| crystal | symmetry | case | method | remark | result |
|---|---|---|---|---|---|
| NpO | Fm-3m | - | DFT-LDA | - | net spin moment 1.59 μB per atom |
| Y2RhNiAl | - | film, in (100) orientation,, thickness t ≈ 8 Å (ordered-cell indices), Ga substitution at the outermost Al sites | r2SCAN meta-GGA | - | density of electronic states g(E) within roughly 0.2 eV on either side of the Fermi level 0.816 states/eV per atom |
| Pd14InSb | P4/mmm | neutral Pd vacancy (site 1 of 5), 32-atom cell | HSE06 hybrid DFT | - | density of electronic states g(E) within roughly 0.4 eV on either side of the Fermi level 0.729 states/eV per atom |
| FeB4 | P6_3/mmc, No. 194 | oxygen substitutional on boron (O_B) (7-fold site), 1/32 substitution | DFT (PBEsol) | - | substitutional energy 1.67 eV |
| Ag2Cu3 | P4/mmm | (100) surface, 9.7 Å film | r2SCAN meta-GGA | - | workfunction 4.27 eV |
| Fe5Ir | Cmmm | (010) surface, 17.3 Å film | r2SCAN meta-GGA | - | surface energy σ 2.56 J m-2 |
| MnCoPt4Ni8 | P-1, No. 2 | - | HSE06 hybrid DFT | doubtful: the run may have ended in a false, metastable or unconverged electronic or spin state | density of electronic states g(E) within roughly 0.4 eV on either side of the Fermi level 0.295 states/eV per atom; spin polarisation of the electronic states near the Fermi level -18.11 %; maximum local spin moment 4.123 Bohr magnetons |
| La3Ni2Ge2 | Immm, No. 71 | (010)-oriented surface, d_slab = 8.6 Å | N12 | - | workfunction 2.28 eV |
| Cs4TlCl5 | I4, No. 79 | (110)-oriented surface, d_slab = 22.7 Å | r2SCAN meta-GGA | - | VBM depth below vacuum 5.16 eV |
| ScTiNi4Al2 | P4/mmm, No. 123 | zirconium substitutional on titanium (Zr_Ti), 1/4 substitution | BEEF-vdW | - | substitutional energy 0.12 eV |
| CdGa4Sb4Se | Cm, No. 8 | - | HSE06 hybrid DFT | - | calculated largest spacing between adjacent energy levels near the Fermi level 0.717 eV; calculated highest occupied to lowest unoccupied eigenvalue gap 0.717 eV |
| Zr5RhZn4 | P4/mmm | - | DFT (PBEsol) | - | frequency of the lowest Γ-point optical mode (negative values denote imaginary frequencies) 50.37 cm-1 |
| RuAl2 | I4/mmm, No. 139 | antimony substitutional on ruthenium (Sb_Ru), 1/9 substitution | r2SCAN+rVV10 | doubtful | total spin magnetic moment of the cell 0.002 Bohr magnetons; maximum local spin moment 0.001 Bohr magnetons |
| Sr2Au3Bi | Fmmm, No. 69 | - | r2SCAN meta-GGA | - | lattice constant a 8.231 angstrom; length of lattice vector b 9.706 angstrom; unit cell dimension c 16.70 angstrom |
| Mo2SSeTe2 | Cm, No. 8 | isolated sheet, 3 layers thick | r2SCAN+D3(BJ) | - | cleavage energy 0.47 J m-2 |
| Ti4PtZn | - | film, in (101) orientation,, ~9 Å thick | HSE06 hybrid DFT | - | calculated energy band gap 0.00 eV |
| Y2RhSi2 | C2/m, No. 12 | platinum substitutional on rhodium (Pt_Rh), 1/6 substitution | WC | - | density of electronic states g(E) within roughly 0.4 eV on either side of the Fermi level 0.624 states/eV per atom |
| CsInBiH | P3m1, No. 156 | - | LAK | doubtful: the gap is so narrow that the bands may be inverted | electron effective mass 0.03 mₑ |
| Ti2Pt3Cu3 | R32, No. 155 | (10-10)-oriented surface, d_slab = 4.0 Å | HSE12s | - | calculated energy band gap 0.00 eV |
| TaWMo2C4 | P3m1, No. 156 | - | r2SCAN meta-GGA | - | formation energy per atom -0.24 eV/atom |
| Sc2NbVO8 | Amm2, No. 38 | - | DFT-LDA | - | average volume per atom 13.0 Å³/atom |
| MgCd7O8 | P3m1, No. 156 | copper substitutional on cadmium (Cu_Cd) (site 1 of 3), 14.3% Cu-doped | r2SCAN meta-GGA | - | calculated highest occupied to lowest unoccupied eigenvalue gap 0.000 eV |
| Sr6AsP2At3 | C2/m, No. 12 | - | BEEF-vdW | - | shear modulus (VRH average) 16.67 GPa; E_VRH 41.36 GPa; maximum zone-centre vibrational frequency of the computational cell 230.4 cm-1; polycrystalline Poisson's ratio ν (Hill average) 0.241; isotropic aggregate V_P 3.207 km s⁻¹; polycrystalline shear wave velocity 1.874 km s⁻¹ |
| Zr6In2N | Fm-3m, No. 225 | (111)-oriented surface, d_slab = 15.4 Å | optPBE-vdW | - | workfunction 4.22 eV |
| K3BiAs6Se12 | P-3, No. 147 | neutral selenium antisite on the arsenic site (Se_As), 44-atom supercell, elemental reference states | DFT (PBEsol) | - | ΔE_f 1.18 eV |
| Y3In3TiS8 | R-3m | - | HSEsol | - | calculated largest spacing between adjacent energy levels near the Fermi level 0.416 eV; calculated highest occupied to lowest unoccupied eigenvalue gap 0.416 eV |
| SrSc2TiO6 | Pmn21 | neutral H interstitial, 40-atom cell | DD-r2SCANH | - | calculated highest occupied to lowest unoccupied eigenvalue gap 2.972 eV; total spin magnetic moment of the cell 1 Bohr magnetons; maximum local spin moment 0.726 Bohr magnetons |
| CuZnBi | - | selenium substitutional on bismuth (Se_Bi) in a sheet, 1/8 substitution | SevenNet-0 (machine-learned potential) | - | substitutional energy -0.61 eV |
| YAuSi | Pnma, No. 62 | neutral silicon antisite on the gold site (Si_Au), 24 atoms per supercell | HSE06 hybrid DFT | - | density of electronic states g(E) within roughly 0.4 eV on either side of the Fermi level 0.305 states/eV per atom |
| BeZn3S2Se2 | R3m, No. 160 | (11-20)-oriented surface, d_slab = 7.6 Å | DFT (PBEsol) | - | surface energy σ 0.46 J m-2 |
| ScHfP2 | R-3m, No. 166 | (11-20)-oriented surface, d_slab = 12.9 Å | vdW-DF2 | - | density of electronic states g(E) within roughly 0.2 eV on either side of the Fermi level 0.477 states/eV per atom |
| Hg2SO4 | P2/c, No. 13 | - | mBJ | - | calculated energy band gap 2.96 eV |